Calculated properties

DFT-PBE predicts that InGaPSb (Pm, no. 6) ((001) biaxial strain, ε_∥ = +1.5%, ε_⊥ = 0) has a density of states within about 0.2 eV of the Fermi level of 0.081 states/eV per atom, an energy relative to the unstrained cell of 4.378 meV/atom and a mean in-plane stress, positive in tension of 1.666 GPa.